Simulation summary

When S (β (monoclinic), P21/c) is measured, the formation enthalpy is 0.3 kJ/mol. At the r2SCAN+D4 level, S (R-3) shows an E$_f$ of 0.04 eV per atom.
Experimentally, Li2SiF6 (P321) has a formation enthalpy of -2880 kJ/mol (298.15 K). According to r²SCAN, Li$_2$SiF$_6$ (P321, trigonal) has an E$_f$ of -3.38 eV per atom.
At the r2SCAN+rVV10 level, Sn2SiTe6 (P1) shows an E$_f$ of -0.14 eV per atom.
At the r²SCAN level, ScTa3N6 (P6322) shows an E$_f$ of -1.04 eV per atom.
At the r²SCAN level, Mg2MnWN4 (P3m1) shows an E$_f$ of -0.94 eV per atom.
According to r²SCAN, VCu2Zn (P4/mmm) has an E$_f$ of -0.05 eV per atom.
According to r2SCAN+U, BiVO3 (P21/c) has an E$_f$ of -1.93 eV per atom.
At the r2SCAN+rVV10 level, Al$_2$Zn$_2$PN$_5$ (Pc, monoclinic) shows an E$_f$ of -1.06 eV per atom.
At the r²SCAN level, Ta$_4$Si (Fmmm, orthorhombic) shows an E$_f$ of -0.30 eV per atom.
At the r2SCAN+U level, InMn$_3$F$_9$ (Cm, monoclinic) shows an E$_f$ of -2.77 eV per atom.
At the r²SCAN level, ZrCu$_4$O$_4$ (P$\bar{1}$, triclinic) shows an E$_f$ of -1.52 eV per atom.
According to r²SCAN, La2ZrO5 (P21/m) has an E$_f$ of -3.75 eV per atom.
According to r²SCAN, Mn$_2$BaOSe$_2$ (P4/mmm, tetragonal) has an E$_f$ of -1.71 eV per atom.
At the r2SCAN+rVV10 level, In2SiSe5 (P-3m1) shows an E$_f$ of -0.35 eV per atom.
At the r²SCAN level, Ba2NiIrO6 (R-3m) shows an E$_f$ of -1.91 eV per atom.
At the r2SCAN+rVV10 level, Sn3NbTe5 (I-4) shows an E$_f$ of -0.25 eV per atom.
At the r2SCAN+rVV10 level, AgSiTe$_2$ (Pc, monoclinic) shows an E$_f$ of -0.08 eV per atom.
According to HSE, GaCu$_5$O$_4$ (P$\bar{3}$m1, trigonal) has an E$_f$ of -0.78 eV per atom.
At the r2SCAN+rVV10 level, CrFe3As3 (Cc) shows an E$_f$ of 0.05 eV per atom.
According to r2SCAN+U, Mo$_2$CsBr$_6$Cl (I4$_1$/amd, tetragonal) has an E$_f$ of -1.15 eV per atom.
According to r2SCAN+rVV10, TiTa4Se5S3 (P63mc) has an E$_f$ of -1.18 eV per atom.
At the r²SCAN level, IrNiMnScY (P2$_1$/c, monoclinic) (no spin) shows an E$_f$ of -0.30 eV per atom.
At the r2SCAN+rVV10 level, VNbO$_4$F$_2$ (P1, triclinic) shows an E$_f$ of -2.88 eV per atom.
According to r2SCAN+U, TaRuNiO$_6$ (Cmmm, orthorhombic) has an E$_f$ of -1.98 eV per atom.